First-principles data

Crystal  Symmetry  Functional  Bulk modulus [GPa]
orthorhombic Al1 Pd1 Pt2 Ti3 Zn2  #38  DFT (PBEsol)  172
orthorhombic C2 Cr2 V1  #36  PET-OMat-S (machine-learned potential)  280
Gd6MoO12  R-3  DFT (PBEsol)  148
TiVN2  P4/mmm  DFT (r2SCAN)  314
rhombohedral Ba2 I1 P1  #166  DFT (PBEsol)  29
cubic Cu1 Ga1 Ge1  #216  DFT (PBEsol)  94
Sc2Se2Te  Immm  PET-OMAD-S (machine-learned potential)  42
orthorhombic Ni6 Pt5 V1  #71  DFT (PBEsol)  258
MgPt5Ag2  I4/mmm  EAM (force field)  206
tetragonal Ag1 Cu10 Pt1  #139  EAM (force field)  107
MgMnPd6  I4mm  DFT (PBEsol)  165
LiRhSe2  P-3m1  PET-MAD-S 1.6 (machine-learned potential)  64
tetragonal Al1 In1 Ir2 Rh2 Zn2  #111  DFT (PBEsol)  212
tetragonal Mo5 W4  #139  DFT (PBEsol)  300
tetragonal Au4 Mn1 Y1  #123  MACE-MPA-0 (machine-learned potential)  104
tetragonal Cu1 Ti4 Zn1  #123  DFT (PBEsol)  129